{"formula": "tetragonal Sr2IrSn8", "sg": "P4/mmm, no. 123", "xc": "r2SCAN", "Re(ε) at 633 nm": -16, "Im(ε) at 633 nm": 26}
{"formula": "orthorhombic Hf2ZrGaN", "sg": "Cmcm, no. 63", "xc": "r2SCAN", "Re(ε) at 633 nm": 4.3, "Im(ε) at 633 nm": 18}